DFT results

Mg$_2$ZrAg$_2$Ga$_2$ [No. 12] / PET-MAD-S 1.6 (machine-learned potential) / volume: 18.9 Å³ per atom
HBiSe$_2$O$_6$ [No. 36], free-standing 2D crystal, number of layers: 2 / PBEsol+D3(BJ) / calculated electronic band gap: 2.76 eV